When a neutral Cd vacancy defect (site 1 of 2) in MgCdZnO3 (space group Cm) (36-atom cell) is calculated with PBEsol, the total spin moment m_s of the cell is 2 μB and the maximum local spin moment is 0.260 μB.